First-principles data

NiSi (Pnma, no. 62), V_Si–H complex, H in 3-fold Ni coordination by r2SCAN -> d<sub>min</sub>(H-Ni) 1.64 Å, distance from H to the nearest ideal Si lattice site (vacant) 1.06 Å
Ni3Al (Pm-3m), interstitial H, most stable site, H next to 6 Ni by r2SCAN (remark: run without spin, though r2SCAN would give the crystal moments) -> d<sub>min</sub>(H-Ni) 1.79 Å, distance from H to the nearest ideal Ni lattice site 1.76 Å